DFT results

Calculations on the (110) surface of LiMgPdSn (space group F-43m) (6.8 Å film) with DFT-r2SCAN yield an electronic DOS in a window of about ±0.2 eV centered on the Fermi energy of 0.385 states/eV per atom.

Calculations on BiIn2IrO8(010) (space group Cmmm) (thickness t = 10.4 Å) with DFT-PBEsol (remark: not the ground state) yield an electronic DOS in a window of about ±0.2 eV centered on the Fermi energy of 0.231 states/eV per atom, a spin polarization around the Fermi energy of 34.05 % and a maximum site-projected spin moment of 0.744 μB.